Simulation summary

Crystal & System & Method & Remark & Core-level Cl 2p3/2 binding energy (from the vacuum level of the adsorbate-free surface, calibrated to one measured line) [eV] \\
\hline
AlN(0001) with H₂O adsorbed on a quarter of the first-layer Al atoms and OH on all the others & Cl atom (bonded to Si; accepting an H bond from O; one of 2 alike) of intact adsorbed SiCl4, 1.00 nm⁻² coverage & HSE06 ΔSCF on r2SCAN+rVV10 geometries & its lab check passed, but had no case like this; the slab has an unscreened polarization field; the surface is metastable, as it has a lower form; partly dissociated, with a bond stretched by over 18%; the slab's own field lowers the top's lines by roughly 0.55 eV against the substrate's; a bond of the surface opens & 204.19 \\